## Bi2CdO4 (I4/mmm)
HSE06 results
smallest vertical energy difference, up to 5 eV, between the electron band and the next band near the conduction band edge in HSE06: 2.72 eV

## MnHfO₃ (No. 161)
r2SCANh results
enthalpy of formation: -3.09 eV/atom

## Ag (No. 38)
r2SCAN+rVV10 results
total magnetic moment per atom: 0.00 μB/atom

## Cu2NiIn (Pmmn)
r2SCAN results
calculated band-gap energy: 0.00 eV